Simulation summary

crystal  space group  theory  result  measured
CuS2Ti  P63/mmc  r2SCAN+rVV10  density 4.77 g/cm³; energy above competing phases 227 meV/atom; cohesive energy 4.78 eV/atom; states at Fermi level 0.07 per eV per atom  -
CrP4Zn3  Pca21  r2SCAN+rVV10  density 4.67 g/cm³; energy above competing phases 135 meV/atom; cohesive energy 3.09 eV/atom; states at Fermi level 0.03 per eV per atom  -
LiFe(SO4)F (lithium iron fluorosulphate)  C2/m  r2SCAN+U  density 3.29 g/cm³; energy above competing phases 28 meV/atom  LiFe(SO4)F (triclinic, P-1): density 3.23 g/cm³
CdHoMnO6Sc  P4/nmm  r2SCAN+U  density 6.92 g/cm³  -
CsVF3  P63/mmc  r²SCAN  density 4.42 g/cm³; energy above competing phases 22 meV/atom; cohesive energy 4.65 eV/atom  -
In(OH)3 (indium(III) hydroxide)  R-3  r2SCAN+rVV10  density 4.40 g/cm³; energy above competing phases -23 meV/atom; cohesive energy 4.01 eV/atom  In(OH)3 (dzhalindite, Im-3): density 4.45 g/cm³
Sr5O3  Pmmn  r²SCAN  density 3.89 g/cm³; energy above competing phases 55 meV/atom; cohesive energy 4.36 eV/atom; states at Fermi level 0.23 per eV per atom  -
Al2NbTi2  Cmmm  r²SCAN  density 4.87 g/cm³; energy above competing phases 70 meV/atom; cohesive energy 4.93 eV/atom; states at Fermi level 0.66 per eV per atom  -
As3NbNi2  Pmmn  r2SCAN+rVV10  density 8.25 g/cm³; energy above competing phases 39 meV/atom; cohesive energy 4.74 eV/atom; states at Fermi level 0.33 per eV per atom  -
AgTaSb2S6  Cc  r2SCAN+rVV10  density 5.17 g/cm³; energy above competing phases 21 meV/atom; cohesive energy 4.10 eV/atom  -
RuCu3Si3  R3  r²SCAN  density 6.70 g/cm³; energy above competing phases 183 meV/atom; cohesive energy 4.67 eV/atom; states at Fermi level 0.32 per eV per atom  -
Fe10NiO16  C2221  r2SCAN+U  density 4.96 g/cm³; energy above competing phases 16 meV/atom  -